interstitial H in amorphous In-Ga-Zn oxide (In:Ga:Zn = 4:2:3), 168-atom sample no. 4; r2SCAN + transition-state theory (remark: a learned potential made the glass; not checked against measurements); proton/deuteron diffusivity ratio (100 °C): 1.8; proton/deuteron diffusivity ratio (200 °C): 1.5